Simulation summary

Eu1 Ge2 P2 [R-3m, rhombohedral] by BEEF-vdW -> calculated energy gap 0.0 eV
Mo1 Ni7 [P-6m2, hexagonal], -0.5% biaxial strain in the (0001) plane by HSE06 -> calculated energy gap 0.0 eV
Co2 Fe1 Ni1 [I-4m2, tetragonal], +1.6% biaxial strain in the (001) plane, other dimensions held by PBEsol -> calculated energy gap 0.0 eV
α-SnO [P4/nmm] by MVS -> calculated energy gap 0.0 eV [lab value: band gap 0.7 eV]
NiSiP2 [P-4m2], +1% biaxial strain in the (001) plane by PBEsol+DMFT -> calculated energy gap 0.0 eV
Bi1 P1 S1 Sr4 [I4mm, tetragonal], at 1 GPa by HSEsol -> calculated energy gap 1.0 eV
ordered Cu$_{2}$Zn$_{0.5}$Cd$_{0.5}$SnS$_{4}$ [C2, monoclinic], +1% biaxial strain in the (001) plane by r2SCAN -> calculated energy gap 0.4 eV
Cd5Be3S7Te [Cm], -1% uniaxial strain along [010] by r2SCAN0 -> calculated energy gap 3.3 eV
C$_{7}$H$_{8}$S [P2$_{1}$, monoclinic] by HSE06+D3 -> calculated energy gap 4.8 eV
Ag1 F7 In2 [R-3m, rhombohedral], -2.25% uniaxial strain along [0001], other dimensions held by r2SCAN -> calculated energy gap 1.0 eV
Au2 Ge1 Se3 [Cc, monoclinic] by HSE06 -> calculated energy gap 1.5 eV
Ba1 Pb2 Te3 [P-3m1, trigonal], -1% biaxial strain in the (0001) plane by DD-r2SCANH -> calculated energy gap 1.9 eV